Computed values

* cubic antiperovskite Ca3NBi: GLLB-SC hole eff. mass (directional harmonic avg.) 0.189 m_0
* ZrHfBa2O6 (space group Fm-3m, cubic), -2% biaxial strain in the (001) plane: DFT (PBE) hole eff. mass (directional harmonic avg.) 1.146 m_0
* carbon (space group Fd-3m, cubic), at 2 GPa: SCC-DFTB (tight binding) hole eff. mass (directional harmonic avg.) 0.438 m_0; vs experiment: C (diamond, Fd-3m) at ambient pressure: hole mass = 0.75 m_e (298 K)
* ZrSnSr2O6 (space group Pmm2, orthorhombic), at 12 GPa: DFT (PBEsol) (remark: doubtful) hole eff. mass (directional harmonic avg.) 1.242 m_0
* GaBN2 (space group R3m, rhombohedral), at 5 GPa: MS2 hole eff. mass (directional harmonic avg.) 0.563 m_0
* cubic AgRb2SbCl6, +2.4% biaxial strain in the (111) plane, other dimensions held: r²SCAN+D3(BJ) hole eff. mass (directional harmonic avg.) 0.423 m_0
* sodium orthoantimonate (space group P-43n, cubic), +1% biaxial strain in the (111) plane: DFT (PBEsol) hole eff. mass (directional harmonic avg.) 3.164 m_0, strain energy 0.262 meV/atom, average of the two in-plane principal stresses (tension taken as positive) 0.318 GPa
* actinium chloride (space group P6_3/m, hexagonal): DFT (PBEsol) (remark: doubtful) hole eff. mass (directional harmonic avg.) 1.666 m_0
* calcite-type zinc carbonate, +1.5% biaxial strain in the (0001) plane: DFT-LDA hole eff. mass (directional harmonic avg.) 1.663 m_0
* HZO (space group P4/nbm, tetragonal), on the lattice of HfTiO4: DFT (PBEsol) hole eff. mass (directional harmonic avg.) 1.186 m_0
* Al3P2As (space group P3m1): DFT (PBEsol) hole eff. mass (directional harmonic avg.) 0.306 m_0, Hill shear modulus 43.63 GPa, Young's modulus E in the Hill approximation 111.1 GPa, C11 148.7 GPa, C12 52.98 GPa
* Cd2SSe (space group P-4m2, tetragonal), -1.2% biaxial strain in the (001) plane: PBE+rVV10L hole eff. mass (directional harmonic avg.) 0.191 m_0
* HfZrS4 (space group P2/m), -1% biaxial strain in the (100) plane: PBE+D3(BJ) hole eff. mass (directional harmonic avg.) 0.616 m_0, strain energy 2.267 meV/atom, average of the two in-plane principal stresses (tension taken as positive) -1.699 GPa
* strontium zinc oxide (space group Pnma, orthorhombic): r²SCAN+D4 hole eff. mass (directional harmonic avg.) 1.663 m_0
* Sc3InN4 (space group R-3m), +1.2% uniaxial strain along [1-100]: DFT (PBE) hole eff. mass (directional harmonic avg.) 0.404 m_0, strain energy 1.667 meV/atom, σ (uniaxial, tension positive) 3.890 GPa
* LuYO3 (space group P3m1, trigonal): WC hole eff. mass (directional harmonic avg.) 0.888 m_0
* In5Al2PAs6 (space group Imm2), -1.5% biaxial strain in the (001) plane, other dimensions held: DFT (PBEsol) hole eff. mass (directional harmonic avg.) 0.081 m_0, strain energy 5.299 meV/atom, average of the two in-plane principal stresses (tension taken as positive) -2.205 GPa
* elpasolite cesium silver bismuth chloride, -3.6% biaxial strain in the (111) plane: GLLB-SC hole eff. mass (directional harmonic avg.) 0.455 m_0
* TaBiSn2O6 (space group Pmm2, orthorhombic): mBJ (remark: doubtful) hole eff. mass (directional harmonic avg.) 1.015 m_0
* AlGa3AsP2Sb (space group Aem2, orthorhombic): DFT (PBEsol) hole eff. mass (directional harmonic avg.) 0.289 m_0, energy relative to the Pmm2 ordering -13.25 meV/atom
* InLiCs2Cl6 (space group P4/mmm, tetragonal), +1.6% biaxial strain in the (001) plane: DFT (PBEsol) hole eff. mass (directional harmonic avg.) 1.875 m_0, strain energy 2.156 meV/atom, average of the two in-plane principal stresses (tension taken as positive) 0.906 GPa
* Ga3InTe4 (space group P3m1, trigonal): r²SCAN+D3(BJ) hole eff. mass (directional harmonic avg.) 0.167 m_0
* tin disulfide, freestanding sheet, +2% biaxial strain in its plane: DFT-LDA hole eff. mass (directional harmonic avg.) 0.472 m_0
* orthorhombic tridymite (silica) (space group C222_1, orthorhombic): DFT (PBE) (remark: doubtful) hole eff. mass (directional harmonic avg.) 2.392 m_0
* Sr2HfTiO6 (space group P4/mmm): DFT (PBEsol) (remark: doubtful) hole eff. mass (directional harmonic avg.) 1.332 m_0
* Sc2Ge2Te5 (space group P-3m1, trigonal), +2% biaxial strain in the (0001) plane: rev-vdW-DF2 hole eff. mass (directional harmonic avg.) 0.580 m_0, strain energy 5.528 meV/atom, average of the two in-plane principal stresses (tension taken as positive) 1.545 GPa
* Ge3Si (space group R3m), -3% biaxial strain in the (10-10) plane: DFT (PBEsol) (remark: doubtful: the gap is so narrow that the bands may be inverted) hole eff. mass (directional harmonic avg.) 0.098 m_0
* Sc6InAlN8 (space group P-42m): DFT-LDA hole eff. mass (directional harmonic avg.) 2.875 m_0
* ScKSTe (space group Pmm2, orthorhombic): revPBE (remark: doubtful) hole eff. mass (directional harmonic avg.) 0.761 m_0
* Mg4CuGaO6 (space group P2/m), at 8 GPa: mBJ (remark: doubtful) hole eff. mass (directional harmonic avg.) 5.023 m_0
* B2NP (space group Pmm2, orthorhombic): r²SCAN+D3(BJ) hole eff. mass (directional harmonic avg.) 0.473 m_0
* HgCd2F6 (space group P-3m1, trigonal): LDA (VWN) hole eff. mass (directional harmonic avg.) 2.721 m_0